DFT results

Crystal	Symmetry	System	Theory	Remark	Result	measured
rhombohedral InAl3Sb3N	No. 160	-	r2SCAN	-	formation energy -0.18 eV/atom	-
cubic intermetallic Ta2MoCo (110)	No. 225	film 4.5 angstroms in thickness	PBE	-	density of states within about 0.2 eV of the Fermi level 1.304 states/eV per atom; largest spin moment on one atom 0.001 μB	-
defect chalcopyrite HgGa2S4	I-4	In substituting for Hg, 1 in 5	LDA	doubtful: it includes the strain energy of another functional's geometry	substitution energy 0.29 eV	-
palladium platinum cobalt oxide Pd2PtCo3O6	-	(100)-cut slab, ~13 Å thick, indexed on the ordered crystal's axes, outermost O replaced by Se	PBE+U	-	calculated band gap 0.00 eV	-
strontiofluorite (strontium fluoride)	-	-	PBEsol+D3(BJ)	-	calculated smallest direct gap 6.713 eV	-
tungsten (W)	-	(110) surface, film 13.4 angstroms in thickness	r2SCAN	doubtful: it includes the strain energy of another functional's geometry	surface energy 3.51 J/m2	W (Im-3m): mean surface energy = 3 J/m²
trigonal barium cadmium antimonide BaCd2Sb2 (10-11)	No. 164	film 3.7 angstroms in thickness	LDA	-	calculated band gap 0.72 eV	-
Si2As2O	Cmc21	-	MACE-MPA-0 (machine-learned potential)	-	volume 21.2 Å³/atom	-
orthorhombic intermetallic Ta2W3Mo2	No. 42	Nb_{W} (next to 4 Mo and 4 W), x_Nb = 16.7%	WC	-	density of states within about 0.4 eV of the Fermi level 0.554 states/eV per atom	-
orthorhombic silver copper sulfide (AgCuS)	No. 62	Cd_{Cu}, 1/8 substitution	PBE	-	substitution energy 0.47 eV	-
tetragonal barium aluminum tantalate (Ba2AlTaO6)	No. 123	-	PBEsol	-	lattice constant a 4.001 Å; lattice constant c 8.014 Å	-
Nb2MoN3	P-6m2	neutral Nb-on-Mo antisite, 24-atom cell	PBEsol	-	density of states within about 0.4 eV of the Fermi level 0.241 states/eV per atom	-
orthorhombic GeSiO4 (010)	No. 65	film 15.3 angstroms in thickness	rigid-ion Morse (force field)	-	surface energy 1.89 J/m2	-
LiSbSe2	P4/nmm	sheet, 2 layers	PBE+D3(BJ)	-	cleavage energy 0.58 J/m2	-
orthorhombic GaTeCl	No. 58	isolated sheet, 3-layer stack	PET-OMat-S+D3(BJ) (machine-learned potential)	-	cleavage energy 0.26 J/m2	-
hexagonal Cd3SeTe2	No. 186	neutral V_{Se}, 36-atom supercell	RPBE	-	calculated widest gap near the Fermi level 0.733 eV; calculated gap between filled and empty levels 0.733 eV	-
monoclinic magnesium cadmium zinc telluride Mg2Cd3ZnTe6	No. 3	-	PBE	-	lattice constant a 6.542 Å; lattice constant b 6.519 Å; lattice constant c 10.24 Å	-
orthorhombic HZO (HfZrO4)	No. 59	(010) surface, film 3.6 angstroms in thickness	PBEsol	doubtful: it includes the strain energy of another functional's geometry	surface energy 0.97 J/m2	-
tetragonal ditantalum silicide (Ta2Si)	No. 140	(101) surface, film 5.9 angstroms in thickness	LDA	-	work function 3.91 eV	-
hexagonal niobium molybdenum nitride NbMoN2	No. 187	neutral V_{Mo}, 36-atom supercell	PBEsol	-	density of states within about 0.4 eV of the Fermi level 0.222 states/eV per atom	-
FeNiB	Ima2	(010) surface, 7.5 Å film	PBEsol	-	density of states within about 0.2 eV of the Fermi level 0.799 states/eV per atom; spin polarisation near the Fermi level -49.37 %; largest spin moment on one atom 2.587 μB	-
monoclinic AgKSb2S4 (100)	No. 5	film 13.6 angstroms in thickness	PBE+D3	-	ionization potential 4.86 eV	-
SnSi7C8	Cm	-	PBEsol	-	formation energy -0.09 eV/atom	-
HfS2	-	Br substituting for S in a sheet, 1 in 24	MACE-MPA-0 (machine-learned potential)	-	substitution energy -0.26 eV	-